Task: estimate the HSE12 result for the Pd5Au (100) surface (C2/m, No. 12) (9.0 Å thin film) (remark: doubtful: it includes the strain energy of another functional's geometry).
Answer: E_surf 1.23 J/m2

Q: What does r2SCAN give for the (010) surface of V5Mn6Ge (Cmmm) (6.0 Å film) (remark: doubtful)?
A: The E_surf is 2.36 J/m2.

Q: What does PET-OMat-S (machine-learned potential) give for the KNa2CrO4 (100) surface (I-42m, No. 121) (11.5 Å thin film)?
A: The E_surf is 0.41 J/m2.

Q: What does SG4 give for the Pd5Au2Zn2 (010) surface (C2/m, No. 12) (7.9 Å thin film) (remark: doubtful: it includes the strain energy of another functional's geometry)?
A: The E_surf is 1.65 J/m2.

Task: estimate the EAM (force field) result for the Fe3Ni2 (100) surface (Pmna, No. 53) (8.0 Å thin film).
Answer: E_surf 1.56 J/m2

Q: What does r2SCAN give for the Nb3MoCN2 (010) surface (Immm, No. 71) (10.9 Å thin film)?
A: The E_surf is 1.80 J/m2.

Task: estimate the r2SCAN result for the (100) surface of Sr3SiO (Pnma) (7.1 Å film).
Answer: E_surf 0.60 J/m2

Q: What does r2SCAN+SOC give for the Ti2Pt2InBi (110) surface (I-42d, No. 122) (8.8 Å thin film) (remark: doubtful: it includes the strain energy of another functional's geometry)?
A: The E_surf is 1.55 J/m2.

Task: estimate the HSE06 result for the (010) surface of VCr5 (Cmmm) (18.0 Å film) (remark: doubtful: it includes the strain energy of another functional's geometry).
Answer: E_surf 3.77 J/m2

Task: estimate the PBEsol result for the (010) surface of NaSO2Br (P21/m) (11.0 Å film).
Answer: E_surf 0.09 J/m2

Q: What does PBEsol give for the Ir2CoGe4 (110) surface (C2/m, No. 12) (9.8 Å thin film)?
A: The E_surf is 1.63 J/m2.

Q: What does MACE-MPA-0 (machine-learned potential) give for the MnNiN2 (110) surface (I-42d, No. 122) (7.5 Å thin film)?
A: The E_surf is 0.72 J/m2.

Task: estimate the PBEsol result for the MgCu2SiSe3Te (010) surface (Cm, No. 8) (16.3 Å thin film).
Answer: E_surf 0.53 J/m2

Task: estimate the LDA (VWN) result for the MoIr (110) surface (P4/mmm, No. 123) (3.9 Å thin film) (remark: doubtful: it includes the strain energy of another functional's geometry).
Answer: E_surf 3.45 J/m2

Q: What does PET-OMat-S+D3(BJ) (machine-learned potential) give for the TaRuFeAl (110) surface (F-43m, No. 216) (8.5 Å thin film)?
A: The E_surf is 3.31 J/m2.

Task: estimate the r2SCAN+rVV10 result for the Au3Ag4 (001) surface (C2/m, No. 12) (12.5 Å thin film).
Answer: E_surf 1.19 J/m2